Hf₆NiPt in Pm3̄; PET-OMat-S (machine-learned potential); G_H: 27.25 GPa; E_Hill: 76.15 GPa; second-order elastic constant C11: 193.0 GPa; second-order elastic constant C12: 88.50 GPa; second-order elastic constant C44: 17.07 GPa; Hill-averaged Poisson ratio: 0.397
Cu2CdSnS2Te2 in Fmm2; PET-OMat-S (machine-learned potential); G_H: 19.64 GPa; E_Hill: 52.25 GPa; Hill-averaged Poisson ratio: 0.330; isotropic aggregate V_P: 3.794 km s⁻¹; transverse elastic wave velocity in the polycrystal: 1.910 km s⁻¹; Debye temperature Θ_D from the average sound velocity: 214.9 K
W₂V₂CN₃ in Pm; PET-MAD-S 1.6 (machine-learned potential); G_H: 109.6 GPa; E_Hill: 290.7 GPa; Hill-averaged Poisson ratio: 0.327; isotropic aggregate V_P: 6.106 km s⁻¹; transverse elastic wave velocity in the polycrystal: 3.098 km s⁻¹; Debye temperature Θ_D from the average sound velocity: 487.8 K
TaPt₂ in Immm; PET-OMAD-S (machine-learned potential); G_H: 96.93 GPa; E_Hill: 257.9 GPa; Hill-averaged Poisson ratio: 0.330; isotropic aggregate V_P: 4.341 km s⁻¹; transverse elastic wave velocity in the polycrystal: 2.186 km s⁻¹; Debye temperature Θ_D from the average sound velocity: 292.1 K
CdHgSTe in Pmm2; PET-MAD-S 1.6 (machine-learned potential); G_H: 14.87 GPa; E_Hill: 40.37 GPa; Hill-averaged Poisson ratio: 0.357; isotropic aggregate V_P: 3.209 km s⁻¹; transverse elastic wave velocity in the polycrystal: 1.513 km s⁻¹; Debye temperature Θ_D from the average sound velocity: 162.8 K
CaAl₂Se₃S in Ccc2; PET-OMAD-S (machine-learned potential); G_H: 19.91 GPa; E_Hill: 50.59 GPa; maximum phonon frequency at Γ (simulation cell): 465.4 1/cm; CaAl₂Se₄–CaAl₂S₄ mixing energy (Cccm endmembers as reference): 7.545 meV atom⁻¹; Hill-averaged Poisson ratio: 0.270; isotropic aggregate V_P: 4.170 km s⁻¹
K4SiGeSb4 in I222; SevenNet-0 (machine-learned potential); G_H: 5.61 GPa; E_Hill: 14.63 GPa; Hill-averaged Poisson ratio: 0.304; isotropic aggregate V_P: 2.483 km s⁻¹; transverse elastic wave velocity in the polycrystal: 1.317 km s⁻¹; Debye temperature Θ_D from the average sound velocity: 130.1 K
In4SnO8 in C2/m; MACE-MPA-0 (machine-learned potential); G_H: 42.20 GPa; E_Hill: 110.7 GPa; Hill-averaged Poisson ratio: 0.312; isotropic aggregate V_P: 5.070 km s⁻¹; transverse elastic wave velocity in the polycrystal: 2.652 km s⁻¹; Debye temperature Θ_D from the average sound velocity: 357.9 K
AgCuSi in F4̄3m; SevenNet-l3i5 (machine-learned potential); G_H: 26.53 GPa; E_Hill: 73.28 GPa; second-order elastic constant C11: 134.6 GPa; second-order elastic constant C12: 86.51 GPa; second-order elastic constant C44: 28.33 GPa; Hill-averaged Poisson ratio: 0.381
MgAu₂F₈ in C2/m; HSE06+D3(BJ) (remark: doubtful: the cell is unstable against strain in DFT); G_H: 12.62 GPa; E_Hill: 33.38 GPa; Hill-averaged Poisson ratio: 0.323
Ba₃As₂Bi in P6̄2m; PET-OMAD-S+D3(BJ) (machine-learned potential); G_H: 14.70 GPa; E_Hill: 38.65 GPa; second-order elastic constant C11: 52.77 GPa; second-order elastic constant C12: 31.83 GPa; second-order elastic constant C13: 22.93 GPa; second-order elastic constant C33: 52.49 GPa
BaCa2MgO in P4/mmm; MACE-MPA-0 (machine-learned potential); G_H: 16.13 GPa; E_Hill: 41.51 GPa; second-order elastic constant C11: 42.26 GPa; second-order elastic constant C12: 35.50 GPa; second-order elastic constant C13: 20.24 GPa; second-order elastic constant C33: 54.81 GPa